[PBEsol+D3] Cu3AsS4 (P-43m), biaxially strained by +1.6% in the (001) plane: density of states within about 0.2 eV of the Fermi level = 0.296 states/eV per atom, energy relative to the unstrained cell = 2.262 meV/atom, mean in-plane stress, positive in tension = 1.313 GPa
[DFT-PBEsol] ScAlO3 (scandium aluminate) (R3c) (remark: without LO-TO splitting): highest zone-center phonon frequency = 697 cm⁻¹
[DFT-PBEsol] Sr2In2O5 (C2/m): bulk modulus = 122 GPa
[DFT-PBEsol] tin lead silicide (Sn2PbSi) (I-42d): density of states within about 0.4 eV of the Fermi level = 0.125 states/eV per atom